Q: What does r²SCAN+U give for monoclinic NaNiO2?
A: The ΔEf is -1.36 eV/atom.

Q: What does r2SCAN give for the Ta-Pd compound TaPd [P4/nmm]?
A: The ΔEf is -0.37 eV/atom.